At the CCSD(T)//ωB97X-D3(BJ) level, the gas-phase dissociative ionization e⁻ + BH(NMe3) → BH⁺ + NMe3 + 2 e⁻ (remark: not checked against measurements; a ground state's spin is unsure) shows a thermochemical threshold E_th(0 K) of 10.84 eV. When AgCd (Pm-3m) is measured, a = 3.332 Å (β, CsCl type). According to RPBE, AgCd (Pm-3m) (remark: the lattice has imaginary phonons at 295 K in one or more functionals) has a lattice parameter a of 3.4396 angstrom. According to r²SCAN, a Zn atom (bonded to 4 O; 3.51 Å from the defect) at an O vacancy holding one H (charge -1; as H on metal; the missing O was bonded to 4 In; nearest metals In at 2.2 Å, In at 2.4 Å, In at 2.5 Å, In at 2.6 Å and In at 2.6 Å) in amorphous In-Ga-Zn-O (In:Ga:Zn = 10:1:1) (remark: such values missed their lab check; a learned potential made the glass; it may ionize in a larger cell; metals trap two of the electrons, and in HSE06 such forms are almost never as stable as charge +1) has a ⁶⁷Zn quadrupole coupling C_Q (eQV_zz/h) of -15.5 MHz and an EFG tensor asymmetry of 0.78. According to r²SCAN, a Zn atom (neighbours O at 1.88, 1.92 and 2.00 Å; nearest metal Ga at 3.10 Å; 2.35 Å from the defect) at an O vacancy (charge +1; the missing O was bonded to 1 In, 1 Ga and 1 Zn; nearest metals Ga at 1.9 Å, Zn at 2.3 Å, In at 2.5 Å, Ga at 3.2 Å and Zn at 3.2 Å) in amorphous In-Ga-Zn oxide (In:Ga:Zn = 1:2:1) (remark: not checked against measurements; a learned potential made the glass; the isotropic part lacks core polarization; this form is never the stable one in HSE06) has a contact hyperfine coupling to the Zn-67 nucleus of 12.6 MHz, a principal ⁶⁷Zn hyperfine coupling constant of smallest magnitude of 10.8 MHz, a zinc-67 principal hyperfine parameter A of intermediate magnitude of 12.2 MHz and a largest-magnitude ⁶⁷Zn A-tensor principal component of 14.9 MHz. According to r2SCAN-D4/SMD//B3LYP-D4, the aqueous oxidation of the Ga-P bond of Ga(OH)2(H2O)-PH2 (a cluster model of GaP) by H2O2 with H3O⁺ (3 further explicit waters, etchant at 1 mol/L, its parts already together, multistep oxidation) (remark: this method missed its lab check; the metal has fewer neighbors than in many solids, so may react far more easily than its film; the metal may hold too few waters; ωB97M-V's barriers on metals are below measured ones) has a Gibbs free energy barrier at 25 °C (largest rise from the reactants or any preceding minimum) of 54.1 kJ/mol and a log10 k (Eyring, per bond, k in s⁻¹, 25 °C, 1 M preassociated etchant) of 3.3. At the ωB97X-D3(BJ) level, an intermediate of the gas-phase ligand exchange Ir(acac)(CO)2 + Si2H6 → IrH(CO)2 + CH3C(O)CHC(CH3)OSiH2SiH3 (singlet, whose only reacting bonds are the old Ir-O and the new Ir-H; acac: acetylacetonate) shows a S − ΣS(free reactants) at 298 K, 1 bar of -155.3 J/(mol K), a r(Ir–Si) for the extra bond linking the two reactants of 2.36 angstrom, a Mayer bond order (MBO) of the additional Ir–Si bond linking the reactants of 0.89 and a sum of Hirshfeld charges on the atoms of the first reactant of 0.19 e. According to optB88-vdW//rev-vdW-DF2, CHNH adsorbate on PtSi(011) with Si termination, indexed with axes b < a < c (remark: the same calculation in rev-vdW-DF2 missed its lab check) has a ΔE_f (vs. CH₄(g), NH₃(g), H₂(g)) of 1.43 eV. According to CCSD(T)//ωB97X-D3(BJ), the gas-phase ion-pair formation e⁻ + GaMe2(nPr) → GaMe2⁺ + nPr⁻ + e⁻ (remark: not checked against measurements) has a thermochemical threshold E_th(0 K) of 9.11 eV.